Calculated properties

Formula	Space group	Case	Functional	Remark	Nearest-neighbour Ba–Si distance, charge state +4 [Å]	off-centre displacement of the Ba atom at charge +4 [Å]	Nearest-neighbour Ba–Si distance, charge state +1 [Å]	off-centre displacement of the Ba atom at charge +1 [Å]
4H-SiC	P63mc	Ba on C's site, on the 2b site with 4 Si neighbours at a mean 1.88 Å	r²SCAN	this charge state isn't settled	2.71	0.11	2.76	0.01